formula & space group & case & theory & remark & result \\
\hline
Al4TeSeS2 & P3m1, No. 156 & at a pressure of 6 GPa & PET-OMAD-S+D3(BJ) (machine-learned potential) & - & volume 20.5 Å3/atom \\
NbFe6Pb6 & P6/mmm, No. 191 & - & GGA-PBEsol & - & volume 17.8 Å3/atom \\
AgVS3 & R3c & - & MACE-MPA-0 (machine-learned potential) & without LO-TO splitting & ω_max(Γ) 328 1/cm \\
h-BN & P63/mmc & +2.25% shear strain between [11-20] and [1-100] & rev-vdW-DF2 & - & strain energy per atom 4.827 meV/atom; shear stress τ 7.695 GPa \\
In2PAs & P-4m2, No. 115 & - & SevenNet-l3i5 (machine-learned potential) & - & lowest zone-center optical phonon frequency (negative if imaginary) 61.88 1/cm \\
BaSn2 & P-3m1, No. 164 & - & PET-OMat-S (machine-learned potential) & - & compression modulus 29 GPa \\
GaAl2N3 & P3m1, No. 156 & +1.5% isotropic strain within the (10-10) plane & GGA-PBEsol & - & volume 11.0 Å3/atom \\
MgAg2SiS4 & Pmn21, No. 31 & - & GGA-PBE & - & lowest zone-center optical phonon frequency (negative if imaginary) 34.63 1/cm \\